Calculated properties

1. HfK2H6(10-10) (space group P-62m), 21.7-Å-thick slab: r2SCAN surface energy 0.45 J/m²
2. Pd3PtTe8 (space group C2/m), Br incorporated on the Te sublattice (BrTe) (site 2 of 3), on 1 of 24 sublattice sites: PBEsol density of states within about 0.4 eV of the Fermi level 0.459 states/eV per atom
3. Zr3Ta2C5 (space group C2/m), (100) surface, 14.0 Å film: PBEsol work function 4.57 eV
4. W2NbTaC3 (space group R3m): r2SCAN density of states within about 0.4 eV of the Fermi level 0.432 states/eV per atom
5. Cs2Sr2AsBi (space group P4mm), Ge substituting for Bi, 1 in 4: PBEsol substitution energy 1.86 eV
6. AuRhFe2 (space group P4/mmm), neutral antisite Fe on the Rh sublattice (FeRh), supercell size: 32 atoms: HSE06 density of states within about 0.4 eV of the Fermi level 0.408 states/eV per atom, spin polarisation near the Fermi level -56.99 %, net spin moment of the cell 61.07 μB, largest spin moment on one atom 3.420 μB
7. BaCuAgO2 (space group C2/c): AM05 hole mass (harmonic mean over directions) 0.784 m_e, energy of mixing from BaCu2O2 and BaAg2O2 in the I41/amd structure -8.584 meV/atom
8. SnCd3Se4 (space group P4/mmm), neutral antisite Sn on the Cd sublattice (SnCd) (site 2 of 2), supercell size: 32 atoms: HSE06 density of states within about 0.4 eV of the Fermi level 0.111 states/eV per atom